Simulation summary

r²SCAN gives rhombohedral Rh$_{2}$PtSn(10-11) surface [No. 166] a work function of 4.78 eV.
r²SCAN predicts that the (001) surface of Ba2PdSn [P21/m] has a work function of 1.72 eV.
r²SCAN predicts that the (10-11) surface of LaFe3Pt2 [P6/mmm] has a work function of 3.94 eV.
r²SCAN gives rhombohedral ScTi$_{6}$Ru$_{7}$(11-20) surface [No. 148] a work function of 3.75 eV.
r²SCAN gives orthorhombic Cs$_{6}$Cu$_{3}$FeTa$_{2}$Se$_{4}$S$_{8}$(001) surface [No. 70] a work function of 3.95 eV.
r²SCAN gives orthorhombic HfW$_{2}$N$_{4}$(211) surface [No. 58] a work function of 4.16 eV.
r²SCAN gives the (130) surface of ScTi4N6 [Cmcm] a work function of 3.19 eV.
r2SCAN+rVV10 gives tetragonal Ta$_{5}$S$_{2}$(001) surface [No. 139] a work function of 3.97 eV.
r²SCAN predicts that monoclinic Na$_{3}$Ta$_{8}$N$_{12}$(001) surface [No. 12] has a work function of 2.65 eV.
r²SCAN predicts that the (010) surface of IrPt3Si2 [Pmn21] has a work function of 5.10 eV.
LDA predicts that tetragonal YPdPt$_{2}$(101) surface [No. 123] has a work function of 4.54 eV.
r²SCAN predicts that rhombohedral MnCo$_{2}$Ni$_{2}$Al$_{5}$(10-17) surface [No. 166] has a work function of 4.48 eV.
r²SCAN predicts that the (0001) surface of Nb5N6 [P63/mcm] has a work function of 3.32 eV.
r²SCAN gives the (11-20) surface of Ti3Nb2Ru2 [R-3m] a work function of 4.46 eV.
r²SCAN gives tetragonal Ti$_{5}$C$_{4}$N(310) surface [No. 87] a work function of 3.99 eV.
r²SCAN predicts that trigonal Fe$_{2}$Co(12-32) surface [No. 164] has a work function of 4.21 eV.